Calculated properties

Crystal	System	Theory	Remark	Initial-state O 1s binding-energy shift (relative to its element's mean in the defect-free film) [eV]	Initial-state O 1s binding-energy shift (relative to the same atom without the defect) [eV]
InGaZnO4 in the amorphous phase	O atom (bonded to 1 In, 1 Ga and 1 Zn; 3.60 Å from the defect) at an O vacancy (charge +2; the missing O was bonded to 1 In, 2 Ga and 1 Zn; nearest metals Ga at 2.3 Å, In at 2.4 Å, Ga at 2.5 Å, Ga at 2.8 Å and Zn at 2.9 Å)	r²SCAN	not checked against measurements; a learned potential made the glass; without the cell's charged background, about 0.2 eV higher per unit of positive charge; with the core hole its sign may differ	-0.16	0.05